Computed values

NiPdSn [P4/nmm, #129] by DFT-HSE06 (remark: doubtful: the cell is unstable against strain in DFT) → bulk modulus 145 GPa